First-principles data

formula  symmetry  method  remark  energy relative to the composition-weighted average of PbC₂N₂S₂ and BaC₂N₂S₂ in their C2/c forms [meV per atom]
BaPbC₄N₄S₄  C2  hybrid DFT (HSE06)  doubtful: it includes the strain energy of another functional's geometry  4.858